DFT-LDA predicts that ZrBaN₂ (R3̄m) (-0.8% biaxial strain in the (10-10) plane) (remark: doubtful: the average over energy may be far from the value at the Fermi level itself, and can even change the other way) has a DOS within ~0.2 eV of EF of 0.175 states/eV per atom. r2SCAN meta-GGA gives Sn₂CuNi (P2₁/m) a DOS within ~0.2 eV of EF of 0.362 states/eV per atom. HSE06 hybrid DFT predicts that RhBi2 (C2/m) has a calculated band gap of 0.00 eV. Measurements on RhBi2 (phase not stated) find a band gap of 0 eV (a metal, no gap). r2SCAN+rVV10 predicts that Ge4SiC5 (R3m) has a cell parameter a of 3.023 Å, a lattice parameter c of 47.55 Å, a calculated density of 5.012 g/cm3 and an average nearest-neighbor distance of 1.883 Å. DFT (PBEsol) gives Y₂LaB₆ (R3̄m) (+2% biaxial strain in the (0001) plane) (remark: doubtful) an energy relative to the unstrained structure of 6.878 meV atom⁻¹. r2SCAN meta-GGA predicts that Ni₈VTa (Pmmm) has a volume of 11.4 A^3/atom. mBEEF gives SbSe₂ (Pa3̄) (remark: doubtful: it includes the strain energy of another functional's geometry) a heat of formation of 0.12 eV atom⁻¹. DFT (PBEsol) predicts that Ni₂PtCoSi₄ (I4mm) has a lowest zone-center optical phonon frequency (negative if imaginary) of 82.42 cm⁻¹. rev-vdW-DF2 predicts that SrGeCl₆ (Fm3̄m) (remark: doubtful) has a hole effective mass (harmonic mean over directions) of 2.211 m₀. r2SCAN meta-GGA gives WAu5 (P-62m) (+2.4% biaxial strain in the (0001) plane, other dimensions held) an average nearest-neighbor distance of 2.851 Å, a shortest Au–neighbor distance in the first coordination shell of 2.781 Å and a longest Au bond length in the first coordination shell of 3.018 Å. r2SCAN meta-GGA predicts that Nb8Au (I4/mmm) has a DOS within ~0.2 eV of EF of 0.857 states/eV per atom, a Voigt–Reuss–Hill shear modulus of 47.58 GPa, a modulus of elasticity (Hill average) of 131.3 GPa, an elastic stiffness coefficient c11 of 246.2 GPa, an elastic stiffness coefficient c12 of 164.4 GPa and an elastic stiffness coefficient c13 of 138.9 GPa. DFT (PBEsol) predicts that SnMgBr₆ (R3̄) has a heat of formation of -1.04 eV atom⁻¹. HSE06 hybrid DFT predicts that Lu3CuSiSe7 (P63) has a calculated lowest direct band-gap energy E_dir of 2.524 eV. WC gives AgHBr₂ (I4/mcm) an average electron effective mass of 0.19 m₀. optB88-vdW predicts that HgCd₂O₃ (C2/m) (on the lattice of Mg2HgO3) has a DOS within ~0.4 eV of EF of 0.193 states/eV per atom. r2SCAN meta-GGA gives CuRuO₃ (R3̄) (on the lattice of FeCuO3) (remark: doubtful: a missing or small moment may come from starting with too little spin, or none) a DOS within ~0.2 eV of EF of 0.598 states/eV per atom.